Simulation summary

[HSE06] PbZn5Se2Te4 in P3m1, #156: theoretical smallest direct gap = 1.312 eV
[HSE06+D3(BJ)] KrF3 in P2_1/c, #14, at 1 GPa: theoretical smallest direct gap = 4.924 eV
[r2SCANh] Ba3MgTa2S9 in P-3m1: theoretical smallest direct gap = 1.458 eV
[r2SCANh] Sr4CrFeO6 in C2/m, #12, uniaxial [001] strain of +1.6%: theoretical smallest direct gap = 1.481 eV, largest spin moment on one atom = 3.583 μB
[HSE06] Li3SbS3 in R-3, #148, (0001) in-plane biaxial strain of -1%: theoretical smallest direct gap = 3.085 eV
[HSE06] Be4CdTe5 in P3m1, #156: theoretical smallest direct gap = 1.998 eV, hole mass (harmonic mean over directions) = 0.432 m_e
[WC] V2MoO8 in Cmm2, #35, (010) in-plane biaxial strain of +2%: theoretical smallest direct gap = 1.209 eV
[HSE06+D3(BJ)] In4SSeTe4 in Cm, #8, same cell size and shape as Sb4SSeTe4: theoretical smallest direct gap = 0.243 eV
[DD-r2SCANH] TlTaF6 in R-3, #148: theoretical smallest direct gap = 8.505 eV
[HSE06] K2UO4 in I4/mmm, #139, (100) plane strained biaxially by +3%, remaining dimensions unchanged: theoretical smallest direct gap = 4.059 eV
[HSE06+D3] SiSSe in P21/c, -1% uniaxial strain along [001]: theoretical smallest direct gap = 3.921 eV, median energy of the optical transitions = 7.765 eV, energy relative to the unstrained cell = 0.367 meV/atom, uniaxial stress, positive in tension = -0.396 GPa
[HSE06] ordered AlP0.75Sb0.25 in P-4m2, #115: theoretical smallest direct gap = 1.499 eV